Calculated properties

DFT-HSE06 predicts that magnesium-site cobalt in high-temperature clinoenstatite (magnesium metasilicate) in C2/c, monoclinic (4e site (0, 0.1, 0.25)) has a (0/+) charge transition level above the VBM of 1.37 eV, a (0/+) charge transition level below the CBM of 5.21 eV, a (−/0) charge transition level above the VBM of 5.98 eV and a (−/0) charge transition level below the CBM of 0.60 eV.
r2SCAN with HSE06 band edges gives dysprosium-site arsenic in cubic dysprosium oxide in Ia-3, cubic (at (0, 0, 0), Wyckoff 8a) an emission FWHM at 300 K for hole capture in charge state -2 of 0.62 eV.